Simulation summary

1. C diffusion along the Σ13 (320)[001] symmetric tilt grain boundary in fcc Cu: PBEsol (remark: the same calculation in r2SCAN missed its lab check) segregation energy relative to the most stable site in bulk Cu (negative = favourable) -0.73 eV
2. Fe interface diffusion at the Cu(111) ∥ β-Si₃N₄(0001) CSL interface, 9:1 coincidence cell, rotation angle 0°, Si₃N₄ strained by -0.3% and -0.3%: r2SCAN (remark: this method missed its lab check; an idealized interface) segregation energy relative to the most stable site in bulk Cu (negative = favourable) -0.52 eV
3. Al diffusion along the coincidence interface of Cu(111) with two sheets of 2H-MoS2, matched at 19:12 surface cells, rotated by 6.6°, MoS2 strained by -0.2% and -0.2%: rev-vdW-DF2 (remark: the same calculation in r2SCAN missed its lab check; an idealized interface) segregation energy relative to the most stable site in bulk Cu (negative = favourable) 0.08 eV
4. diffusion of Si along the coincidence interface between Cu(111) and N-terminated TiN(111), 4:3 coincidence cell, rotation angle 30°, TiN strained by -2.4% and -2.4%: r2SCAN (remark: this method missed its lab check; an idealized interface) segregation energy relative to the most stable site in bulk Cu (negative = favourable) -0.25 eV
5. F diffusion along the coincidence interface of Cu(111) with bcc Ta(110), matched at 14:10 surface cells, rotated by 10.2°, Ta strained by 3.1% and -2.7%: RPBE (remark: the same calculation in r2SCAN missed its lab check; an idealized interface) segregation energy relative to the most stable site in bulk Cu (negative = favourable) -1.48 eV
6. S diffusion along the coincidence interface of Cu(111) with Ta-terminated trigonal Ta2N(0001), 13:9 coincidence cell, rotation angle 13.9°, Ta₂N strained by -1.2% and -1.2%: r2SCAN (remark: this method missed its lab check; an idealized interface) segregation energy relative to the most stable site in bulk Cu (negative = favourable) -1.13 eV
7. oxygen diffusion along the CSL heterointerface of Cu(111) and Ru(0001), coincidence lattice with 13:12 surface cells, θ = 16.1°, ε(Ru) = -2.7%, -2.7%: RPBE (remark: the same calculation in r2SCAN missed its lab check; an idealized interface; metastable, as the host can rebuild around the defect) segregation energy relative to the most stable site in bulk Cu (negative = favourable) -0.86 eV